Calculations on a La$_{3}$BeN$_{3}$(2 1 0) slab (space group P4/mmm) with r2SCAN yield a specific surface energy of 0.93 J m⁻².
Calculations on PaVO$_{5}$ (space group Pnma) with r2SCAN yield a theoretical density of 5.10 g/cc, an E$_{hull}$ (compound itself excluded from the hull) of -16 meV/atom and a cohesive energy E$_{c}$ of 6.78 eV atom⁻¹.